Computed values

the reaction Ru(acac)2(CO)2* → Ru(acac)(CO)2* + acac* on Ru(0001) (acac: acetylacetonate) was studied in harmonic transition-state theory on r²SCAN+rVV10//rev-vdW-DF2 (remark: the same calculation in rev-vdW-DF2 missed its lab check on barriers; DFT didn't follow the whole path), where its log10 of the rate constant of the forward reaction in s⁻¹ at 200 °C equals 5.0, its log10 of the rate constant of the forward reaction in s⁻¹ at 300 °C equals 6.5, its log10 of the rate constant of the forward reaction in s⁻¹ at 400 °C equals 7.6, its log10 k_b (s⁻¹ per site, unit coverages) at 300 °C equals -7.0 and its log10 of the reactive sticking coefficient at 300 °C equals 0.0.
the bond scission of adsorbed CH₂CCHC(CH₂)OH that gives CH₂CCHC(CH₂)O* and H* on molybdenum (111) was studied in harmonic transition-state theory on r²SCAN+rVV10//rev-vdW-DF2 (remark: the same calculation in rev-vdW-DF2 missed its lab check on barriers), where its log10 of the rate constant of the forward reaction in s⁻¹ at 200 °C equals 12.9, its log10 of the rate constant of the forward reaction in s⁻¹ at 300 °C equals 13.0, its log10 of the rate constant of the forward reaction in s⁻¹ at 400 °C equals 13.0, its log10 k_b (s⁻¹ per site, unit coverages) at 300 °C equals -0.3 and its log10 of the reactive sticking coefficient at 300 °C equals 0.0.